First-principles data

Q: What does r2SCAN+rVV10 give for Fe substituting for Cr in CrAu5 [Cmmm] (1 in 4)?
A: The electronic density of states near the Fermi level (within about 0.4 eV) is 0.389 states/eV per atom, the total magnetic moment per cell is 0.952 μ_B and the maximum site-projected spin moment is 3.911 μ_B.

Q: What does hybrid DFT (HSE06) give for a P dopant on a Se site (PSe) in BeAg2GeSe4 [I-4] (1 in every 16 substituted) (remark: doubtful: it includes the strain energy of another functional's geometry)?
A: The ΔE_sub is 1.8 eV.

Q: What does MACE-MPA-0 (machine-learned potential) give for a neutral vacancy on the Ba sublattice (VBa) in Ba2Au3 [R-3m] (35-site supercell, μ_Au at the Au-rich limit)?
A: The formation enthalpy is 0.7 eV.

Q: What does DFT (r2SCAN) give for CsRbNbCl4Br2 [I-4m2]?
A: The bulk modulus is 13 GPa.

Task: estimate the DFT-PBEsol result for Sc3AsTe2 [C2/c].
Answer: ΔE_f -1.3 eV per atom

Q: What does PET-OMat-S+D3(BJ) (machine-learned potential) give for Cd7BiSe8 [Cm] (close pair) (remark: doubtful: the cell's symmetry or starting geometry may have kept it from a lower structure)?
A: The defect–defect interaction energy (negative if attractive) is 0.261 eV.

Task: estimate the DFT (r2SCAN) result for neutral Zr on the Al site (ZrAl) (site 2 of 3) in Zr2NiAl8 [P4/mmm] (44-atom supercell, referenced to the pure elements).
Answer: formation enthalpy 0.4 eV

Task: estimate the DFT-PBEsol result for a Zn dopant on a Pd site (ZnPd) (site 3 of 4) in Cr2MnPd9 [P4/mmm] (1 in every 36 substituted) (remark: doubtful).
Answer: total magnetic moment per cell 37.83 μ_B

Q: What does optB86b-vdW give for potassium cyanide(010) surface [Cc] (10.9 Å thin film)?
A: The electron affinity (EA) is 1.3 eV.

Q: What does MS1 give for the (001) surface of Sr3Pd2As3 [Cmcm] (7.9 Å film)?
A: The work function Φ is 4.0 eV.

Q: What does hybrid DFT (HSE06) give for Nb3PdS6(11-20) surface [R-3] (8.7 Å thin film)?
A: The electronic density of states near the Fermi level (within about 0.2 eV) is 0.282 states/eV per atom.

Q: What does DFT (LDA) give for the (100) surface of TiAl2 [Pmmn] (7.7 Å film)?
A: The work function Φ is 3.6 eV.

Task: estimate the SOGGA result for TaRh2Ga [P4/mmm].
Answer: electronic density of states near the Fermi level (within about 0.4 eV) 0.478 states/eV per atom

Q: What does PET-OMat-S (machine-learned potential) give for PtGaSi [P4/nmm]?
A: The lowest q = 0 optical phonon frequency ν_opt (minus sign if imaginary) is 79.50 cm-1.

Task: estimate the DFT-PBEsol result for D022 vanadium trialuminide(100) surface (7.5 Å thin film).
Answer: surface energy γ 2.1 J m-2

Q: What does rev-vdW-DF2 give for an In dopant on a Ge site (InGe) (next to 1 C) in SnGe4C [Cm] (doped with 12.5% indium)?
A: The electronic density of states near the Fermi level (within about 0.4 eV) is 0.186 states/eV per atom.

Q: What does hybrid DFT (HSE06) give for Cu3Al4(11-20) surface [R-3m] (7.0 Å thin film)?
A: The work function Φ is 4.4 eV.

Q: What does PBEsol+DMFT give for a S dopant on an O site (SO) (next to 1 Fe) in K2NaFeO3 [Cmme] (1 in every 12 substituted)?
A: The largest long-lived d-shell local moment in the paramagnetic state is 4.653 μ_B and the largest unscreened (instantaneous) d-shell local moment is 4.685 μ_B.

Q: What does DFT-PBEsol give for ThCr2Si2-type BaRh2As2?
A: The computed electronic band gap is 0.0 eV.

Task: estimate the r2SCAN+D3(BJ) result for an As dopant on a S site (AsS) (site 1 of 3) in HfSn2S6 [P-3m1] (1 in every 24 substituted).
Answer: length of lattice vector a 3.645 Å, c-axis lattice parameter 17.89 Å, ⟨d_NN⟩ (dopant site, 3-fold coordination) 2.719 Å and ΔV_atom/V_atom 0.566 %

Task: estimate the DFT (LDA) result for Hf2ZrNbN4(11-20) surface [R-3m] (7.9 Å thin film).
Answer: electronic density of states near the Fermi level (within about 0.2 eV) 0.489 states/eV per atom

Task: estimate the DFT-PBEsol result for a neutral vacancy on the S sublattice (VS) in Pd3NiS4 [P4_2/m] (32-atom supercell, referenced to the pure elements).
Answer: formation enthalpy 3.1 eV

Q: What does DFT (r2SCAN) give for a Si dopant on an As site (SiAs) (site 4 of 4) in InGa6As7 [Imm2] (1 in every 14 substituted)?
A: The length of lattice vector a is 4.035 Å, the b is 28.42 Å, the c-axis lattice parameter is 5.724 Å, the ⟨d_NN⟩ (dopant site, 4-fold coordination) is 2.397 Å and the ΔV_atom/V_atom is -0.252 %.

Q: What does DFT (LDA) give for ScNi2Cu4(101) surface [I4/mmm] (3.7 Å thin film)?
A: The electronic density of states near the Fermi level (within about 0.2 eV) is 0.608 states/eV per atom.

Task: estimate the hybrid DFT (HSE06) result for V substituting for Mo in Cu2MoSe4 [I-42m] (1 in 5) (remark: doubtful: it includes the strain energy of another functional's geometry).
Answer: ΔE_sub -0.3 eV

Task: estimate the N12 result for RhCo6Pt [P4/mmm].
Answer: electronic density of states near the Fermi level (within about 0.4 eV) 1.385 states/eV per atom, spin polarization near the Fermi level -40.92 % and maximum site-projected spin moment 1.608 μ_B

Q: What does rSCAN give for an Al dopant on a Sn site (AlSn) in MoSn2 [I4/mcm] (1 in every 16 substituted) (remark: doubtful: it includes the strain energy of another functional's geometry)?
A: The ΔE_sub is 0.2 eV.

Q: What does HSE12s give for the (11-20) surface of BaMgPdAl [R3m] (4.5 Å film)?
A: The electronic density of states near the Fermi level (within about 0.2 eV) is 0.921 states/eV per atom.

Q: What does PBEsol+DMFT give for Ti3GaCN [P-3m1]?
A: The largest long-lived d-shell local moment in the paramagnetic state is 0.135 μ_B and the largest unscreened (instantaneous) d-shell local moment is 1.539 μ_B.

Task: estimate the DFT (r2SCAN) result for the (100) surface of Ba3Sr2Ca [Cmmm] (13.3 Å film).
Answer: work function Φ 2.4 eV

Q: What does hybrid DFT (HSE06) give for Y3Cu2 [Cmmm] (remark: doubtful: it includes the strain energy of another functional's geometry)?
A: The ΔE_f is -0.2 eV per atom.

Q: What does DFT (r2SCAN) give for Zr4NbN4 [I4/m]?
A: The mean atomic volume is 13 Å³/atom.